DFT results

formula	space group	system	method	remark	result
ScNiC2	P4/nmm	(100) surface, 10.0 Å film	MACE-MPA-0 (machine-learned potential)	-	surface energy per unit area 1.72 J m⁻²
Zn$_{3}$Ca$_{2}$	No. 127	-	SevenNet-0 (machine-learned potential)	doubtful: it relaxed to a cell whose proportions differ from the given one's by over 8%	G$_{VRH}$ 10.80 GPa; E$_{VRH}$ 29.44 GPa; single-crystal elastic constant C11 42.78 GPa; single-crystal elastic constant C12 34.37 GPa; single-crystal elastic constant C13 32.52 GPa; single-crystal elastic constant C33 39.58 GPa